Simulation summary

r²SCAN gives ZrCe4O10 (space group R-3m) an E_form of -3.69 eV per atom. r2SCAN+U gives Mo2BaKO6 (space group I-4m2) a magnetic moment per atom of 0.00 μB/atom.